Calculated properties

- t-ZrO2 (110) slab in vacuum (P42/nmc, 6 cation layers), indexing cell: 3.6 × 3.6 × 5.2 Å, adsorbates: none: r2SCAN+rVV10 (remark: not checked against measurements; it may have no barrier to the lower form; only metastable) mean bond distance from surface O to its 2 nearest-neighbor cations 2.05 angstrom, ⟨q_Bader⟩ of surface O_2c -1.27 e, mean bond distance from surface O to its 4 nearest-neighbor cations 2.26 angstrom, ⟨q_Bader⟩ of surface O_4c -1.35 e
- isolated slab with 2 metal-atom layers built from bulk ferroelectric Pca21 HfO2 in the (001) orientation, polar axis ∥ c, adsorbate-free, P+ and P− faces refer to the as-cut slab: r2SCAN+rVV10 (remark: not checked against measurements; the film left that phase as it relaxed, and what it became depends on the search) mean M–(μ_2-O) bond distance on the face with positive bound charge 2.00 angstrom, mean Bader partial charge on oxygen atoms bridging 2 cations at the face toward which the polarization points -1.28 e, mean M–(μ_3-O) bond distance on the face with positive bound charge 2.07 angstrom, mean Bader partial charge on oxygen atoms bridging 3 cations at the face toward which the polarization points -1.30 e
- isolated slab with 2 metal-atom layers built from bulk ferroelectric Pca21 Hf0.5Zr0.5O2 in the (001) orientation, bulk P_s along c, interleaved Hf and Zr atomic layers, nothing adsorbed, faces named from the direction of P_s as cut: r2SCAN+rVV10 (remark: not checked against measurements; the film left that phase as it relaxed, and what it became depends on the search) mean M–(μ_2-O) bond distance on the face with positive bound charge 2.01 angstrom, mean Bader partial charge on oxygen atoms bridging 2 cations at the face toward which the polarization points -1.28 e, mean M–(μ_3-O) bond distance on the face with positive bound charge 2.08 angstrom, mean Bader partial charge on oxygen atoms bridging 3 cations at the face toward which the polarization points -1.31 e